When Mg3CdZn4O8 (Pm) (+2% uniaxial strain along [001]) is calculated with DFT-PBEsol, the distance from magnesium to the furthest atom in its first coordination sphere is 2.010 angstrom and the average Poisson strain is -0.655 %.